Simulation summary

crystal	symmetry	case	method	computed band gap [eV]
HfZrC2	No. 166	applied [1-100]–[11-20] shear of +1.12%	GGA-PBE	0.0